Simulation summary

Compound  System  Functional  Remark  Nb doping energy relative to monoclinic NbON as reactant and monoclinic HfO₂ as product [eV per Nb]  Δ(E_vac,near − E_vac,far) on doping (faces near to and far from the dopants) [eV]
substrate-free HfO₂ film with a thickness of 6 cation layers, cut parallel to the (100) plane of the polar Pca21 crystal  c-axis polarization, clean 1×2 cell, 1 substitutional Nb on Hf and 1 substitutional N on O per 51 Å² cell, dopants in the second layer of cations  r²SCAN on r²SCAN+rVV10 geometries  not checked against measurements; the doped film is only metastable  0.332  -0.16